| formula | symmetry | theory | result |
|---|---|---|---|
| Ba₉Ge₄O | I4/m | r²SCAN | density 5.03 g/cm³; energy above competing phases 31 meV/atom; cohesive energy 3.54 eV/atom |
| CaGa₂ | P6₃/mmc | r2SCAN+rVV10 | density 4.81 g/cm³; energy above competing phases -38 meV/atom; cohesive energy 3.38 eV/atom; states at Fermi level 0.09 per eV per atom |
| SrRhAl4 | Pmma | r²SCAN | density 4.18 g/cm³; energy above competing phases 3 meV/atom; cohesive energy 4.21 eV/atom; states at Fermi level 0.27 per eV per atom |
| La5NiPb3 | P63/mcm | r²SCAN | density 7.88 g/cm³; energy above competing phases 43 meV/atom; cohesive energy 4.31 eV/atom; states at Fermi level 0.79 per eV per atom |
| InSn₂Te₃ | P-3m1 | GGA-PBEsol | density 6.70 g/cm³; energy above competing phases 14 meV/atom; states at Fermi level 0.39 per eV per atom |
| KNd₂S₃ | P6₃/mmc | r²SCAN | density 4.44 g/cm³; energy above competing phases 16 meV/atom; states at Fermi level 0.24 per eV per atom |
| Mn5PdS8 | F-43m | r2SCANh | density 4.06 g/cm³; energy above competing phases 133 meV/atom |
| Li4SrAl | Cmcm | r²SCAN | density 1.57 g/cm³; energy above competing phases 65 meV/atom; cohesive energy 1.97 eV/atom; states at Fermi level 0.49 per eV per atom |
| Ba2Cu3O5 | Cmmm | r2SCAN+U | density 6.04 g/cm³; energy above competing phases 31 meV/atom |
| SrBi₆V₄O₂₀ | P-1 | r²SCAN | density 6.70 g/cm³; energy above competing phases -16 meV/atom; cohesive energy 5.04 eV/atom |
| InSn₃ | I4/mmm | r²SCAN | density 7.23 g/cm³; energy above competing phases 171 meV/atom; cohesive energy 2.87 eV/atom; states at Fermi level 0.42 per eV per atom |
| SrCoGa₄ | Pmma | GGA-PBEsol | density 6.57 g/cm³; energy above competing phases 19 meV/atom; states at Fermi level 0.34 per eV per atom |
| Zr₆IrSb₂ | P-62m | r²SCAN | density 8.30 g/cm³; energy above competing phases -35 meV/atom; cohesive energy 5.94 eV/atom; states at Fermi level 0.62 per eV per atom |
| CsTbTe₄ | P4/nbm | HSE | density 5.91 g/cm³; energy above competing phases -32 meV/atom |
| BaCdF₄ | C2/c | r2SCAN+rVV10 | density 5.23 g/cm³; cohesive energy 4.51 eV/atom |
| HfSeI | P4₂/mmc | rev-vdW-DF2 | density 7.86 g/cm³; energy above competing phases -1 meV/atom; states at Fermi level 0.42 per eV per atom |
| NbMoC | Fdd2 | r²SCAN | density 8.46 g/cm³; energy above competing phases 85 meV/atom; cohesive energy 6.92 eV/atom; states at Fermi level 0.46 per eV per atom |
| ScBr | R-3m | r2SCAN+rVV10 | density 4.03 g/cm³; energy above competing phases 23 meV/atom; cohesive energy 4.18 eV/atom; states at Fermi level 0.55 per eV per atom |
| ScNbRu₂ | Fm-3m | r²SCAN | density 8.87 g/cm³; energy above competing phases -45 meV/atom; cohesive energy 6.36 eV/atom; states at Fermi level 0.13 per eV per atom |
| La₃InTe₂ | C2/m | r²SCAN | density 6.21 g/cm³; energy above competing phases 41 meV/atom; cohesive energy 4.54 eV/atom; states at Fermi level 0.37 per eV per atom |
| Pb₄SeS₃ | R-3m | r2SCAN+rVV10 | density 7.75 g/cm³; energy above competing phases 4 meV/atom; cohesive energy 3.71 eV/atom |
| HfCo₂Si₂ | I4/mmm | r²SCAN | density 8.96 g/cm³; energy above competing phases -9 meV/atom; states at Fermi level 0.41 per eV per atom |
| L12 AgAu₃ | - | r²SCAN | density 16.64 g/cm³; energy above competing phases -6 meV/atom; cohesive energy 3.34 eV/atom; states at Fermi level 0.27 per eV per atom |
| RuBe₄ | Cmcm | r²SCAN | density 5.01 g/cm³; energy above competing phases 57 meV/atom; cohesive energy 4.59 eV/atom; states at Fermi level 0.27 per eV per atom |
| InGa2AlO6 | P-1 | r²SCAN | density 5.70 g/cm³; energy above competing phases 23 meV/atom; cohesive energy 5.18 eV/atom |
| HfTeS | P3m1 | vdW-DF-cx | density 7.37 g/cm³; energy above competing phases 14 meV/atom; states at Fermi level 0.25 per eV per atom |
| MgBeSn₂P₄ | I-4 | r2SCAN+rVV10 | density 3.70 g/cm³; energy above competing phases 26 meV/atom; cohesive energy 3.67 eV/atom |
| CsSb₅S₈ | Cm | r2SCAN+rVV10 | density 4.32 g/cm³; energy above competing phases 49 meV/atom; cohesive energy 3.26 eV/atom |
| molybdenum antimonide (Mo₃Sb₇) | Im-3m | r²SCAN | density 8.51 g/cm³; energy above competing phases 1 meV/atom; cohesive energy 3.47 eV/atom; states at Fermi level 0.90 per eV per atom |
| Y₂SnSb | Cmcm | r2SCAN+rVV10 | density 6.10 g/cm³; energy above competing phases 14 meV/atom; cohesive energy 4.87 eV/atom; states at Fermi level 0.35 per eV per atom |
| YHf₂N₂ | Immm | r²SCAN | density 10.21 g/cm³; energy above competing phases 57 meV/atom; cohesive energy 6.87 eV/atom; states at Fermi level 0.39 per eV per atom |
| Ta₃GaSi | Pmc2₁ | r²SCAN | density 13.29 g/cm³; energy above competing phases 28 meV/atom; cohesive energy 6.79 eV/atom; states at Fermi level 0.25 per eV per atom |